NaBaCaAgBr₆ in R3 by PBEsol (remark: doubtful: the cell and its end members may not have kept one structure) -> energy of mixing from NaCa2AgBr6 and NaBa2AgBr6 in the R3 structure 5.790 meV/atom